r2SCAN run on gadolinium zirconium oxide (Gd2ZrO5) (Cmcm), nitrogen at an interstitial site finished: binding energy of one added N atom = -3.06 eV, volume that one added N atom takes up = 2.9 Å³, change of the cell's net moment with one N atom added = 1 μB